First-principles data

crystal & space group & system & functional & remark & density of states N(E) averaged over approximately EF ± 0.4 eV [states/eV per atom] \\
\hline
GaNi4Sr2Ge & P2_1/m & 2 + 2 superlattice & r²SCAN & doubtful: the average over energy may be far from the value at the Fermi level itself, and can even change the other way & 0.451 \\
In3Au2 & P-3m1 & - & EV93 & - & 0.358 \\